Computed values

Within r2SCAN+U, PuCrMgO6 [P-31c] is found to have a Cr spin moment magnitude (with SOC) of 2.13 μB, a Pu spin moment magnitude (with SOC) of 1.88 μB, an O spin moment magnitude (with SOC) of 0.15 μB and a total spin moment (SOC included) of 3.92 μB per formula unit.

PtNi [R-3m] was studied in r²SCAN, where its Ni spin moment magnitude (with SOC) equals 1.00 μB, its Pt spin moment magnitude (with SOC) equals 0.21 μB and its total spin moment (SOC included) equals 1.11 μB per formula unit.

Cs2Cu3HfF12 [R-3m] was studied in r²SCAN, where its Cu spin moment magnitude (with SOC) equals 0.75 μB and its total spin moment (SOC included) equals 1.00 μB per formula unit.

Within r2SCAN+U, MnHfTiO6 [P42nm] is found to have a Mn spin moment magnitude (with SOC) of 2.62 μB.

Within r²SCAN, Co3RuIr4 [P4/mmm] is found to have a Co spin moment magnitude (with SOC) of 1.94 μB, a Ru spin moment magnitude (with SOC) of 0.21 μB and a total spin moment (SOC included) of 2.24 μB per formula unit.

MnNbTaB4 [Imm2] was studied in r²SCAN, where its Mn spin moment magnitude (with SOC) equals 2.63 μB and its total spin moment (SOC included) equals 2.55 μB per formula unit.

Within r2SCAN+rVV10, MnLuFrSe3 [Cmcm] is found to have a Mn spin moment magnitude (with SOC) of 4.11 μB.

Sn2PuF8 [C2/m] was studied in r2SCAN+rVV10, where its Pu spin moment magnitude (with SOC) equals 3.43 μB and its total spin moment (SOC included) equals 3.86 μB per formula unit.

Within r2SCAN+U, NiSbF5 [P-1] is found to have a Ni spin moment magnitude (with SOC) of 1.74 μB.

Ga4Ir2CoCa [R-3m] was studied in r²SCAN, where its Co spin moment magnitude (with SOC) equals 1.25 μB.

PuLaK2Se4 [P2/m] was studied in r2SCAN+rVV10, where its Pu spin moment magnitude (with SOC) equals 4.65 μB and its total spin moment (SOC included) equals 4.85 μB per formula unit.

Within r2SCAN+rVV10, Al4MnHgSe8 [P-4] is found to have a Mn spin moment magnitude (with SOC) of 4.32 μB.

Within r2SCAN+U, PuMgRbCl6 [P-31c] is found to have a Pu spin moment magnitude (with SOC) of 4.56 μB and a total spin moment (SOC included) of 4.86 μB per formula unit.

Within r2SCAN+rVV10, Pu3ScTl3S8 [R-3m] is found to have a Pu spin moment magnitude (with SOC) of 4.30 μB.

Within r²SCAN, Nb2SbO6 [C2/c] is found to have a Nb spin moment magnitude (with SOC) of 0.22 μB and a total spin moment (SOC included) of 1.00 μB per formula unit.

Within r²SCAN, K5CmMo4O16 [P2/m] is found to have a magnitude of the Cm spin magnetic moment with spin-orbit coupling of 6.23 μB and a total spin moment (SOC included) of 6.83 μB per formula unit.

Mn2AgTlBr6 [C2/c] was studied in r2SCAN+U+rVV10, where its Mn spin moment magnitude (with SOC) equals 4.41 μB.

Hf3Mn8Ga [P3m1] was studied in r²SCAN, where its Hf spin moment magnitude (with SOC) equals 0.19 μB.

Within r2SCAN+rVV10, Pu2MnTl3Se6 [C2/m] is found to have a Mn spin moment magnitude (with SOC) of 4.40 μB, a Pu spin moment magnitude (with SOC) of 4.38 μB and a total spin moment (SOC included) of 13.71 μB per formula unit.

Within r2SCAN+rVV10, GdTl3Br6 [P21/c] is found to have a Gd spin moment magnitude (with SOC) of 6.94 μB and a total spin moment (SOC included) of 6.98 μB per formula unit.

Au2PdCr [P4/mmm] was studied in r²SCAN, where its Cr spin moment magnitude (with SOC) equals 3.81 μB.

Within r2SCAN+U, PuCa2NaO6 [P21/c] is found to have a Pu spin moment magnitude (with SOC) of 1.12 μB and a total spin moment (SOC included) of 0.97 μB per formula unit.

HgMnI2 [R-3m] was studied in r2SCAN+U+rVV10, where its Mn spin moment magnitude (with SOC) equals 4.62 μB.

Within r2SCAN+rVV10, K2TcI4Cl2 [C2/m] is found to have a Tc spin moment magnitude (with SOC) of 2.07 μB.

UIn2NaBr8 [P2/m] was studied in r2SCAN+rVV10, where its U spin moment magnitude (with SOC) equals 2.22 μB.

FrZnCmSe3 [Cmcm] was studied in r2SCAN+rVV10, where its magnitude of the Cm spin magnetic moment with spin-orbit coupling equals 6.56 μB.

Within r²SCAN, Ir2RhFe3 [Cmmm] is found to have a Fe spin moment magnitude (with SOC) of 3.37 μB.

Within r²SCAN, Yb6BaSi7O24 [P21/m] is found to have an Yb spin moment magnitude (with SOC) of 0.87 μB and a total spin moment (SOC included) of 1.83 μB per formula unit.

Within r2SCAN+U+rVV10, VLiNa4I8 [Cmmm] is found to have a V spin moment magnitude (with SOC) of 2.06 μB.

W2AlMnO8 [P-1] was studied in r2SCAN+U, where its Mn spin moment magnitude (with SOC) equals 4.02 μB.

Li2YbNb2O7 [Imm2] was studied in r²SCAN, where its Yb spin moment magnitude (with SOC) equals 0.19 μB and its total spin moment (SOC included) equals 0.17 μB per formula unit.

U2O9P2 [Cmce] was studied in r2SCAN+U, where its U spin moment magnitude (with SOC) equals 1.50 μB.